First-principles data

We ran r2SCAN on Co$_{6}$Zn$_{2}$CdSi$_{3}$ in Cmmm and found that its V/N is 11.4 Å3/atom.

When an atomically thin sheet of β-arsenic telluride (2-layer stack) is calculated with MVS, the ionization energy is 4.82 eV.

We ran LDA on MgGa$_{2}$Te$_{4}$ in R-3m (remark: doubtful: it includes the strain energy of another functional's geometry) and found that its formation energy per atom is -0.41 eV per atom.

We ran PBEsol on a neutral Pd vacancy in Mg3Pd4Al in I4/mmm (32-atom cell, from the pure elements) and found that its E$_{f}$ is 1.71 eV.

We ran BEEF-vdW on the CaLa$_{2}$Ni$_{4}$Ga$_{2}$ (010) surface in C2/m (8.3 Å thick) and found that its mean density of states in a window of roughly ±0.2 eV centred on E$_{F}$ is 0.865 states/eV per atom.

We ran HSE06 on Mg-site Al (4-fold site) in Mg$_{2}$Zn$_{4}$S$_{5}$Te in P3 (site fraction 1/6) and found that its calculated widest band gap in the vicinity of the Fermi level is 3.121 eV and its calculated HOMO-LUMO energy gap ΔE$_{HL}$ is 0.000 eV.

When the ScZrSnC (11-20) surface in P-6m2 (8.3 Å thick) is calculated with BEEF-vdW (remark: doubtful: it includes the strain energy of another functional's geometry), the surface energy is 1.80 J/m².

When Hf$_{3}$Ru$_{3}$Ge$_{2}$Si in P-62m is calculated with PBEsol, the V/N is 15.6 Å3/atom.

We ran r2SCAN on ordered SrGaTa$_{0.5}$Nb$_{0.5}$O$_{5}$ in P-1 and found that its photon energy at which the absorption coefficient reaches 10 μm⁻¹ is 4.454 eV, its optical reflectivity at a wavelength of 589 nm is 12.47 %, its refractive index at 589 nm is 2.092, its extinction coefficient at 589 nm is 0.000, its refractive index at 193 nm is 1.789 and its extinction coefficient at 193 nm is 1.053.

We ran PBEsol on the KLiPdCl$_{6}$ (11-20) surface in P312 (6.3 Å thick) and found that its ionization energy is 7.10 eV.

When the CaAuIn$_{2}$ (010) surface in Cmcm (10.8 Å thick) is calculated with r2SCAN, the mean nearest-neighbour (NN) spacing is 2.901 Å, the film thickness (nucleus to nucleus) is 8.846 Å and the shortest nearest-neighbor distance is 2.809 Å.

We ran PET-OMat-S (machine-learned potential) on Ti$_{4}$VFe$_{5}$ in P4/mmm and found that its formation energy per atom is -0.36 eV per atom.

We ran r²SCAN+SOC on C-site Ga (site 1 of 3) in Cu$_{2}$C$_{3}$S$_{3}$ in P-1 (site fraction 1/12) and found that its mean density of states in a window of roughly ±0.4 eV centred on E$_{F}$ is 0.239 states/eV per atom.

We ran r2SCAN on a neutral Ta interstitial in Ta2AlC in R3m (28-atom cell, from the pure elements) (remark: doubtful: the cell, or its vacuum, may be too small for this result) and found that its E$_{f}$ is 2.98 eV.

We ran r2SCAN on Cd substituting for Au in Be12Au in I4/mmm (1 in 4) and found that its lattice constant a is 7.354 Å, its c is 4.272 Å, its ⟨d⟩ from the doped site to its 20 NNs is 2.746 Å and its relative change in mean atomic volume is 1.106 %.

When the (100) surface of Ga2AlN2P in Imm2 (8.5 Å film) is calculated with GAM, the electron affinity (EA) is 3.65 eV.

When an atomically thin sheet of WSTe in Pmma (2-layer stack) is calculated with HSE06+D3, the energy of cleavage is 0.38 J/m².

We ran r2SCAN on Nb substituting for U (20-fold site) in UCo3 in R-3m (11.1% Nb) and found that its lattice constant a is 4.713 Å, its c is 23.80 Å, its ⟨d⟩ from the doped site to its 20 NNs is 2.970 Å and its relative change in mean atomic volume is -0.902 %.

We ran WC on the (11-20) surface of TiSiC2 in P3m1 (4.9 Å film) (remark: doubtful: it includes the strain energy of another functional's geometry) and found that its surface energy is 2.32 J/m².

When O-site Se (site 1 of 4) in gallium niobate (GaNbO$_{4}$) in C2/m (site fraction 1/24) is calculated with r²SCAN0, the calculated widest band gap in the vicinity of the Fermi level is 4.123 eV and the calculated HOMO-LUMO energy gap ΔE$_{HL}$ is 4.123 eV.

When the Ca$_{3}$Pd$_{4}$Bi$_{2}$ (110) surface in C2/m (8.4 Å thick) is calculated with r2SCAN, the surface energy is 0.86 J/m².

When HgSnSe in Cmme is calculated with rev-vdW-DF2, the lattice constant a is 5.989 Å, the b-axis length is 6.076 Å and the c is 8.977 Å.

When Sr2PdAg3Zn4 in P-4m2 is calculated with PET-OMAD-S (machine-learned potential), the elastic stiffness coefficient c$_{44}$ is 18.65 GPa and the isotropic Poisson ratio (VRH) is 0.407.

We ran vdW-DF-C09 on O-site P (3-fold site) in La$_{2}$PbSnO$_{6}$ in R3 (site fraction 1/24) and found that its total magnetic moment per cell is 1 μ_B and its max. atomic spin moment m$_{s}$ is 0.457 μ_B.